1. a-SiO2 terminated by OH at an areal density of 4.1 nm⁻², band of the antisymmetric Si-O stretch of O bonded to two Si (one mode per cell) at the reacting site after the step O-H* + SiHCl3 → O-SiHCl2* + HCl, cell covering 1.5 square nanometres: DFT (PBEsol) (remark: such values missed their lab check in r2SCAN+rVV10; one small patch, and a learned potential made the glass; the product may have lower forms) harmonic vibrational frequency 1123 cm⁻¹
2. Si(001)-(2×1):H surface, band of the Ge-B stretch of BH2 bonded to two Ge (mixed with the skeletal bend at GeH bonded to B, Ge and two Si; the higher in wavenumber of 2 such; one mode per cell) at the reacting site after the step BH3(g) + H* → BH2* + H2(g) (at a surface Ge atom next to Ge), cell covering 2.4 square nanometres: r²SCAN+rVV10 (remark: the product may have lower forms) harmonic vibrational frequency 600 cm⁻¹, ν̃_harm with H replaced by ²H 518 cm⁻¹